Simulation summary

Q: What does r2SCAN+rVV10 give for Tl2SnTeSe4 in No. 140?
A: The crystallographic density Dx is 7.04 g/cm3, the energy above the lowest-energy combination of other phases is -3 meV atom⁻¹ and the crystal binding energy relative to isolated atoms is 3.05 eV per atom.

Task: estimate the r²SCAN result for L21 Co2FeAl.
Answer: crystallographic density Dx 7.36 g/cm3, energy above the lowest-energy combination of other phases -8 meV atom⁻¹, crystal binding energy relative to isolated atoms 4.82 eV per atom and density of states at the Fermi level 0.23 per eV per atom

Task: estimate the r²SCAN result for NaMgAu in No. 62.
Answer: crystallographic density Dx 6.07 g/cm3, energy above the lowest-energy combination of other phases 23 meV atom⁻¹, crystal binding energy relative to isolated atoms 2.45 eV per atom and density of states at the Fermi level 0.34 per eV per atom

Task: estimate the r2SCAN+rVV10 result for ordered Mg0.2Hg0.8Se in No. 119.
Answer: crystallographic density Dx 7.15 g/cm3, energy above the lowest-energy combination of other phases 31 meV atom⁻¹ and crystal binding energy relative to isolated atoms 2.30 eV per atom